Calculated properties

1. orthorhombic LuAlTa₂O₈ [Imm2]: r²SCAN+D3(BJ) electron band mass 0.95 mₑ